DFT results

Task: estimate the r²SCAN+rVV10 result for the reaction Ru(EtCp)2 → C14H17Ru* + H* (by C-H scission; Ru(EtCp)2 = bis(ethylcyclopentadienyl)ruthenium) at a full inhibitor layer of aniline (bound by aniline → C6H6N* + ½ H2; 1.9 per nm²), less one molecule per cell, on bare ruthenium(0001) (slab cell with a surface area of 1.57 nm²).
Answer: Bader charge of the reacting Ru atom at the transition state 0.10 e, Bader charge of the reacting C atom at the transition state -0.25 e and Bader charge of the reacting H atom at the transition state -0.01 e